- PbHgSSe in P3m1: MVS directionally averaged hole effective mass (harmonic mean) 0.826 m₀
- LiInO2 in R3m: TM (remark: doubtful) directionally averaged hole effective mass (harmonic mean) 1.102 m₀
- calcium palladium oxide (Ca$_{2}$PdO$_{4}$) in Cmmm: r2SCAN+D3(BJ) (remark: doubtful) directionally averaged hole effective mass (harmonic mean) 1.612 m₀
- Ga$_{2}$GeS in I-42d: PBEsol (remark: doubtful) directionally averaged hole effective mass (harmonic mean) 0.165 m₀
- potassium sodium silver telluride (K$_{3}$Na$_{2}$AgTe$_{3}$) in Amm2: r2SCAN directionally averaged hole effective mass (harmonic mean) 0.573 m₀
- MgHg2Se3 in Cmc21: r2SCAN directionally averaged hole effective mass (harmonic mean) 0.229 m₀
- Pb$_{3}$SiO$_{6}$ in R-3: r2SCAN (remark: doubtful) directionally averaged hole effective mass (harmonic mean) 0.995 m₀
- ordered Al$_{0.25}$In$_{0.75}$OF in P3m1: LDA directionally averaged hole effective mass (harmonic mean) 3.599 m₀
- rubidium vanadium oxide (Rb$_{3}$VO$_{4}$) in P-43m: vdW-DF (remark: doubtful) directionally averaged hole effective mass (harmonic mean) 2.710 m₀
- Cs2Ag3H5 in C2/m: r2SCAN+D4 directionally averaged hole effective mass (harmonic mean) 1.256 m₀
- ordered Cs$_{0.5}$K$_{0.5}$S in Imm2: rMS-RPBEl directionally averaged hole effective mass (harmonic mean) 3.202 m₀
- sodium lanthanum tantalum sulfide (NaLa$_{2}$TaS$_{6}$) in P2$_{1}$/c: r2SCAN directionally averaged hole effective mass (harmonic mean) 0.617 m₀, max. Γ phonon freq. (computed cell) 384.5 cm-1